First-principles data

In the lab, AlKSiO4 (P63) shows a formation enthalpy of -2131.4 kJ/mol (kalsilite, 298.15 K). When kalsilite (AlKSiO4) [P63] is calculated with SevenNet-l3i5 (machine-learned potential), the formation energy per atom is -2.80 eV/atom.
We ran DFT-LDA on AgPtMo3W3 [Pmmm] and found that its formation energy per atom is 0.18 eV/atom.
When Hf4SiN3 [P63/mmc] is calculated with DFT (PBEsol), the formation energy per atom is -1.63 eV/atom.
We ran MACE-MPA-0 (machine-learned potential) on Ni7Al2Pb2 [P-6m2] and found that its formation energy per atom is -0.04 eV/atom.
When ZrRh [Pm-3m] is calculated with DFT (PBE), the formation energy per atom is -0.76 eV/atom.
When CuAgNi4Sb2 [Pm] is calculated with DFT (PBEsol), the formation energy per atom is -0.03 eV/atom.
We ran PET-MAD-S 1.6 (machine-learned potential) on Hf2ZrTiN4 [Cm] and found that its formation energy per atom is -1.94 eV/atom.
When NbTaK2O6 [Fm-3m] is calculated with DFT (PBE), the formation energy per atom is -2.58 eV/atom.
When Pb2HfSnO6 [P4/mmm] is calculated with DFT (PBE), the formation energy per atom is -1.93 eV/atom.
When GeSi4C5 [I-4m2] is calculated with PET-MAD-S 1.6+D3(BJ) (machine-learned potential), the formation energy per atom is -0.22 eV/atom.
When TaNbSe5 [P1] is calculated with r2SCAN meta-GGA, the formation energy per atom is -0.61 eV/atom.
We ran DFT-LDA on Ta2Te5 [I4/mmm] and found that its formation energy per atom is 0.30 eV/atom.
We ran DFT (PBEsol) on Ni3SeO6 [R3] (remark: not the ground state) and found that its formation energy per atom is -0.67 eV/atom.
We ran PET-OMat-S (machine-learned potential) on CoPdTe2Se2 [P2/m] and found that its formation energy per atom is -0.28 eV/atom.
When MgS (Fm-3m) is measured, the formation enthalpy is -84.39 kcal/mol (298 K). When MgS [P63mc] is calculated with PBE+D3 (remark: doubtful: it includes the strain energy of another functional's geometry), the formation energy per atom is -1.45 eV/atom.
When SnV2O5 [Cmc21] is calculated with PBE+U, the formation energy per atom is -2.24 eV/atom.
When TiCoLa2O6 [P4/mmm] is calculated with DFT (PBEsol), the formation energy per atom is -2.91 eV/atom.
When TaScO4 [P-4m2] is calculated with rSCAN (remark: doubtful: it includes the strain energy of another functional's geometry), the formation energy per atom is -3.38 eV/atom.
When Re2SSe3 [P3m1] is calculated with r2SCAN meta-GGA (remark: doubtful: it includes the strain energy of another functional's geometry), the formation energy per atom is -0.16 eV/atom.
When MnMgC2O6 [R-3] is calculated with DFT (PBEsol), the formation energy per atom is -1.79 eV/atom.
We ran r2SCAN meta-GGA on GaAgSeTe [P4mm] (remark: doubtful: it includes the strain energy of another functional's geometry) and found that its formation energy per atom is 0.11 eV/atom.
When ZrHf2CN2 [Imm2] is calculated with DFT-LDA, the formation energy per atom is -1.85 eV/atom.
We ran r²SCAN+SOC on MoTiCN [R3m] (remark: doubtful: it includes the strain energy of another functional's geometry) and found that its formation energy per atom is -0.86 eV/atom.
We ran DFT-LDA on V2RuCoGe2 [Pmn21] (remark: doubtful: it includes the strain energy of another functional's geometry) and found that its formation energy per atom is -0.29 eV/atom.
We ran DFT-LDA on Cu2SiO4 [I-42m] and found that its formation energy per atom is -1.68 eV/atom.
We ran DFT (PBE) on Ni6MgGe6 [P6/mmm] and found that its formation energy per atom is -0.26 eV/atom.
We ran rev-vdW-DF2 on Bi2Pt2Te5 [P-3m1] and found that its formation energy per atom is -0.21 eV/atom.
We ran SevenNet-l3i5 (machine-learned potential) on AgNa2SbBr6 [Fm-3m] and found that its formation energy per atom is -0.89 eV/atom.
When YSc2In3N6 [Imm2] is calculated with PET-OMAD-S (machine-learned potential), the formation energy per atom is -0.88 eV/atom.
When K3Ag3Bi2 [P-6m2] is calculated with PET-OMAD-S (machine-learned potential), the formation energy per atom is 0.05 eV/atom.
We ran BLYP on InAg4Ge [P-6m2] (remark: doubtful: it includes the strain energy of another functional's geometry) and found that its formation energy per atom is 0.17 eV/atom.
In experiments on InS (Pnnm), the formation enthalpy is -138.1 kJ/mol (298.15 K). When orthorhombic InS [Pnnm] (started as P21/c) is calculated with DFT (PBE) (remark: doubtful: it includes the strain energy of another functional's geometry), the formation energy per atom is -0.48 eV/atom.